{"compound": "Sc/Mo co-doped tetragonal HfO₂ (P42/nmc) with 6.25% Sc and 3.12% Mo on the cation sites", "system": "fully relaxed Hf₂₉Sc₂MoO₆₄ supercell, one special quasi-random structure", "method": "r2SCAN+rVV10", "remark": "not checked against measurements", "min(apc, bpc, cpc) [Å]": 5.046, "intermediate axis length of the pseudocubic unit cell [Å]": 5.050, "longest pseudocubic lattice constant [Å]": 5.171}
{"compound": "AlGa₃P₄", "space_group": "P-43m, cubic", "system": "Sr_Ga, ordered alloy", "method": "DD-RSH-CAM", "r_min(Sr–P), charge state q = +1 [Å]": 2.81, "off-center distance of the Sr dopant, charge state +1 [Å]": 0.56, "r_min(Sr–P), charge state q = 0 [Å]": 2.76, "off-center distance of the Sr dopant, charge state 0 [Å]": 0.44, "r_min(Sr–P), charge state q = -1 [Å]": 2.76, "off-center distance of the Sr dopant, charge state -1 [Å]": 0.12}
{"compound": "first transition state in the aqueous cleavage of the Si-Si bond of SiF2-Si on an edge of a ten-atom cage cut from silicon and capped with H, as on a (100) face (a cluster model of silicon) by F⁻ with NH4⁺", "system": "3 further explicit waters, etchant at 1 mol/L, its parts already together, associative path; at this point: Si-F forms", "method": "B3LYP-D4/C-PCM", "distance between the central Si and the leaving Si [Å]": 2.343, "modulus of the imaginary frequency ωi [cm-1]": 107, "internuclear distance of the nascent Si–F bond [Å]": 2.362, "angle between the forming bond and the leaving-group bond [degrees]": 82}
{"compound": "first transition state in the aqueous cleavage of the Hf-O bond of Hf(OH)3-OTi(OH)3 (a cluster model of doped or mixed HfO2) by F⁻", "system": "3 further explicit waters, etchant at 1 mol/L, a path on which the metal first binds the new group; at this point: Hf-F forms", "method": "ωB97M-V/SMD//B3LYP-D4", "Hf-F Wiberg bond order (forming bond)": 0.12}
{"compound": "pristine Al(111)", "system": "ordered monolayer of the phosphonic acid C6H2F5O3P (R-PO(OH)2 → RPO3H* + ½ H2, R = pentafluorophenyl), surface density 2.9 molecules per nm², 1 in each cell", "method": "rev-vdW-DF2", "remark": "not checked against measurements", "surface work function prior to functionalisation [eV]": 4.22}
{"compound": "MoI₃–I bond-breaking step MoI₄* → MoI₃* + I* on Si-terminated Mo₃Si(110) with 7.4 CH₃ nm⁻² preadsorbed", "system": "supercell area of 1.35 nm²", "method": "RPBE//rev-vdW-DF2", "remark": "the layer has a lower arrangement that the search missed; the layer rearranges into a higher form than its reference, and a lower one may exist; any barrier to entering the layer is left out; only an estimate, as no saddle converged", "apparent activation energy relative to the gas-phase reactant [eV]": 1.98}
{"compound": "surface reaction AlH(CH₃)₂(ads) → Al(CH₃)₂(ads) + H(ads) on CoAl(110) (Al/Co termination, Al precoverage 14.3 nm⁻²)", "system": "supercell area of 0.91 nm²", "method": "optB88-vdW//rev-vdW-DF2", "remark": "this method puts whole depositions too far uphill; it may split as it lands; an adsorbed state may be short-lived", "ΔE of reaction with adsorbates at infinite separation [eV]": 0.12}
{"compound": "transition state for the gas-phase protolysis reaction Mo(CH₂CHCH₂)₄ + N₂H₄ → Mo(CH₂CHCH₂)₃(NH₂NH) + CH₃CHCH₂", "system": "singlet pathway", "method": "ωB97X-D3(BJ)", "modulus of the imaginary frequency ω‡ [cm-1]": 1224, "total Hirshfeld charge of the reactant 1 fragment [e]": 0.00}